First-principles data

- (1 1 0) TiMo4 surface (I4/m), 15.0 Å thin film: DFT (LDA) electronic density of states near the Fermi level (within about 0.2 eV) 0.781 states/eV per atom
- ZrSi2, thin film exposing the (110) face, approximately 7 Å thick: DFT (PBEsol) (remark: doubtful) electronic density of states near the Fermi level (within about 0.2 eV) 0.404 states/eV per atom